Computed values

ordered Hf0.5Zr0.5SeTe (space group P-3m1) by rVV10 -> elastic constant C33 44.66 GPa, elastic constant C44 12.42 GPa, ν (Hill average) 0.233
Cs3Bi3SeS5 (space group Cm) by GGA-PBEsol -> electron band mass 0.21 mₑ
Nb4N2SnS (space group P-6m2), same cell size and shape as Nb4B2SnS by rVV10 -> calculated VBM–CBM gap 0.00 eV
Zn4SnS5 (space group I4/mmm) by HSEsol -> D(E) averaged from about 0.2 eV below to about 0.2 eV above E_F 0.121 states/eV per atom